SnS2, sheet, two layers, parallel, S over Sn by r2SCAN+rVV10 → ionization energy 7.05 eV
indium selenide InSe, isolated sheet, two monolayers stacked with a 180° twist, selenium above selenium by r2SCAN+rVV10 → ionization energy 6.05 eV
tungsten sulfide WS2, isolated sheet, two monolayers stacked with a 180° twist, sulfur above sulfur by SCAN → ionization energy 5.75 eV
Sb2SeTe2, isolated sheet, bilayer, twist angle 180°, Se above subsurface Te by HSE06@PBE (remark: doubtful) → ionization energy 4.45 eV